DD-RSH-CAM with spin-orbit coupling gives Zn4SeS3 [P-43m] a calculated excess of the least direct gap over the band gap by DD-RSH-CAM of 0.00 eV.
r²SCAN+rVV10 predicts that tetragonal CdHg4Se5 [I-4m2, #119] has a density of 7.53 g/cm³, an energy above competing phases of 22 meV/atom, a cohesive energy of 2.11 eV/atom and a states at Fermi level of 0.00 per eV per atom.
r2SCAN predicts that rhombohedral HgMgTe2 [R3m, #160] has a density of 5.77 g/cm³, an energy above competing phases of 11 meV/atom and a cohesive energy of 2.30 eV/atom.
r2SCAN predicts that Pr2PdGa7 [P-4m2] has a volume of 19.5 Å³ per atom.
r2SCAN gives Sr6Sn2ON [Fm-3m] a shear modulus of 31 GPa and a Young's modulus of 77 GPa.
r²SCAN, with independent particles predicts that CaMn2Al10 [Fmmm] has a film's extinction coefficient k at 248 nm of 2.96 and a film's refractive index n at 248 nm of 1.05.
r²SCAN+rVV10 gives monoclinic GaCd2AgSe2S2(001) [Cm, #8] a surface energy of 0.44 J/m².
HSE06 gives tetragonal Be2CdMgSe4 [I-42m, #121] a calculated band gap of 3.21 eV.
r²SCAN+rVV10 gives rhombohedral SnInNi3Se2 [R-3m, #166] a shear modulus of 41 GPa and a Young's modulus of 107 GPa.
the Boltzmann equation for a metal (on r²SCAN's electron-phonon coupling, with PBEsol's spin-orbit correction) gives hexagonal Al3PtSc3Ge2 [P-62m, #189] a mean free path of electrons at 300 K in r2SCAN, with any correction for spin-orbit coupling of 4.3 nm, a phonon-limited resistivity at 300 K in r2SCAN, with any correction for spin-orbit coupling of 60.12 μΩ cm, a resistivity at 300 K of a square wire 8 nm wide in r2SCAN, with any correction for spin-orbit coupling of 70.8 μΩ cm, a Drude lifetime of the electrons at 300 K in r2SCAN, with any correction for spin-orbit coupling of 8.4 fs, a ratio of the highest to the lowest resistivity by direction of 1.61 and a phonon-limited resistivity at 300 K along the best direction of 52.50 μΩ cm.
r²SCAN, for the best-conducting or the mean polarisation predicts that Ta2N [P-31m] (remark: above a zero of ε1 at 1.11 eV that is too damped to count) has an energy of the lowest plasmon for the best-conducting or the mean polarisation of 21.26 eV.
r2SCAN predicts that orthorhombic SnCu2Te2S [Imm2, #44] has a bulk modulus of 58 GPa.